{"formula": "Fr₂HCl (112̄0)", "sg": "#166", "case": "14.2 Å thick film", "xc": "PBEsol", "E_vac − E_VBM [eV]": 3.45}
{"formula": "ZnMoO₄ (zinc molybdate)", "sg": "#15", "case": "2D slab, 1L nanosheet", "xc": "HSE06", "E_vac − E_VBM [eV]": 8.79}
{"formula": "AgCd2GaSe4", "sg": "I-42m", "case": "(100) surface, 12.0 Å film", "xc": "LDA", "E_vac − E_VBM [eV]": 5.86}
{"formula": "ordered In₀.₂₅Al₀.₇₅Sb (010)", "sg": "#8", "case": "8.9 Å thick film", "xc": "r2SCAN", "E_vac − E_VBM [eV]": 5.05}
{"formula": "NaClF2", "sg": "R-3m", "case": "(10-10) surface, 7.5 Å film", "xc": "PBEsol", "E_vac − E_VBM [eV]": 6.39}
{"formula": "CaZn2Bi2", "sg": "P-3m1", "case": "(10-11) surface, 7.0 Å film", "xc": "HSE06", "E_vac − E_VBM [eV]": 4.46}
{"formula": "Sc₂CF₂", "sg": "#166", "case": "2D slab, 1L nanosheet", "xc": "vdW-DF3-opt1", "E_vac − E_VBM [eV]": 5.26}
{"formula": "trirutile zinc tantalate (001)", "case": "4.6 Å thick film", "xc": "PBEsol", "E_vac − E_VBM [eV]": 8.15}